Calculated properties

At the all-electron r2SCAN ΔSCF on r2SCAN+rVV10 geometries level, an Al atom (bonded to 3 Br) of gaseous aluminium tribromide (AlBr3) (isolated molecule) (remark: its lab check passed, but lacked some of these elements) shows a core-level Al 2p3/2 binding-energy shift (relative to Al bonded to 3 Cl in gaseous AlCl3) of -0.37 eV. According to PBEsol ΔSCF on r2SCAN+rVV10 geometries, an Al atom (in C4H10AlO; bonded to O and C, and to 3 O of the surface) of the adsorbed product of the step O-H* + AlMe2(OiPr) → O-AlMe(OiPr)* + CH4 on α-Al2O3 (0001) (hydroxylated, bridging OH: 15.3 nm⁻²) (at a coverage of 0.73/nm²) (remark: not checked against measurements; the product may have lower forms) has a core-level Al 2p3/2 binding-energy shift (relative to Al bonded to O and 2 C in gaseous AlMe2(OiPr)) of -2.00 eV. At the HSE06 ΔSCF on r2SCAN+rVV10 geometries level, an Al atom (bonded to 3 Cl, and to 3 O of the surface) of intact adsorbed AlCl3 on AlN(0001) with 75% OH and 25% H2O on the top-layer Al sites (at a coverage of 1.00/nm²) (remark: its lab check passed, but had no case like this; the slab has an unscreened polarization field; the surface is metastable, as it has a lower form; the slab's own field lowers the top's lines by roughly 0.55 eV against the substrate's; a bond of the surface opens) shows a core-level Al 2p3/2 binding-energy shift (relative to the substrate's own line) of 0.78 eV. At the RPBE ΔSCF on r2SCAN+rVV10 geometries level, an Al atom (bonded to O and 2 C, and to 2 Cu of the surface) of intact adsorbed AlMe2(OiPr) on clean Cu(111) (at a coverage of 0.67/nm²) (remark: not checked against measurements) shows a core-level Al 2p3/2 binding-energy shift (relative to Al bonded to O and 2 C in gaseous AlMe2(OiPr), after adding the adsorbate-free surface's work function) of -2.37 eV. According to HSE06 ΔSCF on r2SCAN+rVV10 geometries, an Al atom (in C6H19AlN3; bonded to 3 N, and to O of the surface) of reacted Al(NMe2)3 (turned into C6H19AlN3 (with H from the slab, on O)) on Si(100)-(2×1):H,OH with one of each on every dimer and all OH along the same edge of the row (at a coverage of 0.85/nm²) (remark: not checked against measurements; the surface is metastable, as it has a lower form; other products may be lower) has a core-level Al 2p3/2 binding-energy shift (relative to Al bonded to 3 N in gaseous Al(NMe2)3) of -0.74 eV. According to r2SCAN ΔSCF on r2SCAN+rVV10 geometries, an Al atom (in CH3AlCl; bonded to C and Cl, and to 2 Cl of the surface) of reacted AlMe2Cl (split into CH3AlCl2 (with Cl from the slab, on Cl) and CH3 (on Si)) on α-cristobalite SiO2(101) with 4.9 Cl per nm² (coverage 0.61 per nm²) (remark: not checked against measurements; other products may be lower) has a core-level Al 2p3/2 binding-energy shift (relative to Al bonded to 2 C and Cl in gaseous AlMe2Cl) of -0.20 eV, an initial-state part of the Al 2p3/2 shift (relative to Al bonded to 2 C and Cl in gaseous AlMe2Cl) of 0.71 eV and a final-state (screening) part of the Al 2p3/2 shift (relative to Al bonded to 2 C and Cl in gaseous AlMe2Cl) of -0.91 eV. According to r2SCAN ΔSCF on r2SCAN+rVV10 geometries, an Al atom (bonded to 3 Cl, and to O of the surface) of intact adsorbed AlCl3 on clean (-111) face of ZrO2 in the monoclinic phase (at a coverage of 0.75/nm²) (remark: not checked against measurements; at best metastable, as a reacted form is lower) has a core-level Al 2p3/2 binding-energy shift (relative to Al bonded to 3 Cl in gaseous AlCl3) of -2.91 eV, an initial-state part of the Al 2p3/2 shift (relative to Al bonded to 3 Cl in gaseous AlCl3) of -1.59 eV and a final-state (screening) part of the Al 2p3/2 shift (relative to Al bonded to 3 Cl in gaseous AlCl3) of -1.32 eV.